First-principles data

1. parallel bilayer of CdCl₂ on SnSe₂ midway between AbC AbC and AbC BcA stacking, stacking sequence read from the bottom up, capital letters denote anions, lattice-matched by strain: r2SCAN+rVV10 (remark: not checked against measurements) energy relative to AbC AbC stacking 13.38 meV per unit cell, interlayer spacing between the facing atomic planes 3.252 Å, electrostatic potential step (vacuum above minus below) 57.6 mV
2. a bilayer of BiTeBr (Te-Bi-Br from the bottom) midway between AbC AbC and AbC BcA stacking, sites lettered from the bottom, anions in capitals: optB86b-vdW (remark: not checked against measurements; sensitive to the choice of valence shells) energy relative to AbC AbC stacking 24.80 meV per unit cell, interlayer spacing between the facing atomic planes 3.234 Å
3. PtSSe stacked AbC CaB on a PtSe₂ layer, its Se side down and S side up (Se-Pt-S), stacking sequence read from the bottom up, capital letters denote anions, lattice-matched by strain: optB86b-vdW (remark: not checked against measurements; sensitive to the choice of valence shells) energy relative to AbC AbC stacking 113.72 meV per unit cell, interlayer spacing between the facing atomic planes 3.709 Å
4. a bilayer of ZrSSe (Se-Zr-S from the bottom) on ZrSe2 in AbC CaB stacking, sites lettered from the bottom, anions in capitals, strained to a common lattice: optB86b-vdW (remark: not checked against measurements; sensitive to the choice of valence shells) energy relative to AbC AbC stacking 91.96 meV per unit cell, interlayer spacing between the facing atomic planes 3.587 Å
5. parallel bilayer of CdCl2 on HfSe2 with its upper layer shifted 7/12 of the cell's long diagonal from AbC CaB stacking, sites lettered from the bottom, anions upper-case, strained to a shared lattice, AbC AbC at 1/3: r2SCAN+rVV10 (remark: not checked against measurements) energy relative to AbC AbC stacking 12.52 meV per unit cell, interlayer spacing between the facing atomic planes 3.203 Å, electrostatic potential step (vacuum above minus below) 33.2 mV